First-principles data

GFN1-xTB (tight binding) predicts that Cl incorporated on the C sublattice (ClC) (site 1 of 3) in 6H-SiC in No. 186 (1 of 24 replaced) has a theoretical gap between filled and empty levels of 0.000 eV. HSE06 predicts that Hf substituting for V in Ag2VPO6 in C2/m (1 in 4) has a theoretical gap between filled and empty levels of 1.719 eV, a net spin moment of the cell of 1 μB and a largest spin moment on one atom of 0.505 μB. HSE06 gives Hf incorporated on the Ti sublattice (HfTi) (site 2 of 2) in Th2S3-type Ti2O3 in No. 62 (dopant: Hf, 12.5%) (remark: doubtful) a theoretical gap between filled and empty levels of 0.801 eV. r²SCAN+D3(BJ)-ATM predicts that a neutral Pd vacancy in BaCa3Pd in I4mm (25-atom cell) has a theoretical gap between filled and empty levels of 0.000 eV. HSE06 predicts that a neutral Bi-on-Te antisite defect (BiTe) (next to 1 Bi, 1 Ge and 2 Sb) in monoclinic GeBiSbTe4 in No. 3 (28-atom host supercell) has a theoretical gap between filled and empty levels of 0.000 eV. r2SCAN gives orthorhombic Si13C in No. 44 a theoretical gap between filled and empty levels of 0.000 eV. HLE16 predicts that a neutral N-site vacancy (VN) (next to 2 In, 2 Sc and 2 Y) in tetragonal Y2Sc5InN8 in No. 123 (32-atom host supercell) has a theoretical gap between filled and empty levels of 0.000 eV. SG4 gives trigonal Cd2ZnS2Te in No. 156 a theoretical gap between filled and empty levels of 0.000 eV. PBEsol predicts that N incorporated on the O sublattice (NO) in tetragonal NaGaGeO4 in No. 82 (1 of 20 replaced) has a theoretical gap between filled and empty levels of 1.135 eV. optB86b-vdW predicts that S incorporated on the Te sublattice (STe) in TlSe-type InGaTe2 (dopant: S, 25%) has a theoretical gap between filled and empty levels of 0.000 eV. GAM predicts that a neutral Se-site vacancy (VSe) (next to 1 Cu, 2 Sc and 1 Zr) in orthorhombic ScCuZrSe4 in No. 74 (28-atom host supercell) has a theoretical gap between filled and empty levels of 0.000 eV. PBEsol predicts that In substituting for Al in CuHg2AlSe4 in I-4 (1 in 4) has a theoretical gap between filled and empty levels of 0.000 eV. HSE06 gives a neutral Pb-on-Sn antisite defect (PbSn) (site 1 of 2) in triclinic PbSnSe2 in No. 2 (24-atom host supercell) a theoretical gap between filled and empty levels of 0.092 eV. BLYP gives Ir incorporated on the vanadium sublattice (Ir(V)) in high-pressure δ-V2O5 (1 of 8 replaced) a theoretical gap between filled and empty levels of 0.142 eV. r²SCAN+rVV10 predicts that Mg incorporated on the Sn sublattice (MgSn) in monoclinic SnGe2Si9 in No. 8 (1 of 4 replaced) has a theoretical gap between filled and empty levels of 0.000 eV. PBEsol gives neutral interstitial Sn (Sn(i)) in monoclinic SnGe5Se3Te3 in No. 8 (36-atom host supercell) (remark: doubtful: a label or description may not fit the structure that was computed) a theoretical gap between filled and empty levels of 0.000 eV.